r²SCAN+rVV10 run on isolated slab with 8 metal-atom layers built from bulk P42/nmc ZrO2 in the (112) orientation, indexed with a = 3.6 Å, b = 3.6 Å, c = 5.2 Å, 1 × (O → 2 Cl) per 37 Å² surface cell on each side (remark: not checked against measurements; it may have no barrier to the lower form; only metastable) finished: cation interlayer distance d_1,2, counted from the surface and averaged over the two sides of the slab = 1.621 Å, cation interlayer distance d_2,3, counted from the surface and averaged over the two sides of the slab = 1.942 Å, cation interlayer distance d_3,4, counted from the surface and averaged over the two sides of the slab = 1.784 Å, cation interlayer distance d_4,5, counted from the surface and averaged over the two sides of the slab = 1.849 Å